First-principles data

| compound | space group | system | functional | ΔE_sub [eV] |
|---|---|---|---|---|
| Sr2Pd4P3Sb | P-4m2 | Pb substituting for Sb, 1 in 4 | DFT-PBEsol | 0.76 |
| tetragonal Mo4Nb | I4/m, no. 87 | substitutional hafnium on the niobium site, 1 out of 5 | DFT-r2SCAN | 0.06 |